Computed values

Compound & Case & Functional & Remark & Result \\
\hline
chlorine atom replacing iridium at the Σ3 [1-10](111) symmetric tilt grain boundary in IrAl of CsCl type & one solute per 0.62 nm² of GB, occupying the most loosely packed Ir site & DFT-r2SCAN & not checked against measurements; the solute relaxes over 1 Å off that site & E_seg vs. substitutional solute in bulk IrAl (E_seg < 0: segregation favored) -2.96 eV \\
Si substituting for Al at the metastable form of the coincidence interface of IrAl(110) with O-terminated α-quartz SiO2(0001) & one solute atom per 1.27 nm², matched at 10:6 surface cells, rotated by 0°, SiO2 strained by 1.4% and -0.6% & RPBE & not checked against measurements; an idealized interface, with no sites tried inside the SiO2; the partner has distorted; the clean interface may be only metastable & ΔE_seg for the lowest-energy segregation site, bulk IrAl substitutional reference (negative = attractive) -1.25 eV \\